Simulation summary

1. ferroelectric orthorhombic hafnium oxide, nitrogen on the oxygen site, charge +2, spin 1/2, on the O site with 3 Hf at a mean 2.10 Å, about C1 symmetry, nucleus: Hf with 6 O at 2.05 to 2.20 Å and 1 N at 2.20 Å, 2.2 Å from the atom with the most spin: r2SCAN on HSE06 geometries (remark: the electron may be partly the host's own) Voronoi atomic spin population ρ -0.009 electrons
2. diamond cubic silicon, complex of tin on a lattice site and the vacancy, charge +1, spin 1/2, about C2h symmetry, nucleus: Si with 4 Si at 2.36 to 2.39 Å, 3.92 Å from the atom with the most spin, mean of 2 alike: r2SCAN on HSE06 geometries (remark: sensitive to the k-mesh) Voronoi atomic spin population ρ 0.015 electrons